Task: estimate the DFT (PBE) result for Al₂FeLa₃O₉ in P4/mmm (-1.5% uniaxial deformation along [001]).
Answer: mean transverse strain 0.412 %

Q: What does DFT (PBEsol) give for F₄FeKNa in I4mm (-2% uniaxial deformation along [001])?
A: The mean transverse strain is 0.598 %.